W_Ga with added H near the a-SiO2/a-InGaZnO4 interface, a-InGaZnO4 side of interface 1, d = 2.7 Å / TASK (remark: one site in one model; a metastable level in HSE06; the glass itself may hold the carrier; the passivant doesn't stay bonded at the defect; includes a wider rearrangement of the stack; an unsure charge correction; its depth differs with its charge; the same calculation in HSE06 missed its lab check) / defect level (+4/+2) above E_V of a-InGaZnO4: 2.30 eV
V_O defect in the interface region of a-Al2O3 on a-InGaZnO4, 2.4 Å from interface 1 in a-InGaZnO4, coordinated by 2 Ga and 1 Zn / HSE (remark: one site in one model; one charge is only metastable; the glass itself may hold the carrier; a nearby site is lower; a lower state of another sort isn't counted; not converged with the cell's size; a lower structure may be missing; this method missed its lab check) / defect level (+2/+1) above E_V of a-InGaZnO4: 2.96 eV / depth of the (+2/+1) defect level below the conduction band edge of amorphous InGaZnO4: -0.34 eV / defect level (+2/+1) above E_V of a-Al2O3: 2.55 eV / depth of the (+2/+1) defect level below the conduction band edge of amorphous Al2O3: 2.89 eV / defect level (+2/0) above E_V of a-InGaZnO4: 2.66 eV / depth of the (+2/0) defect level below the conduction band edge of amorphous InGaZnO4: -0.03 eV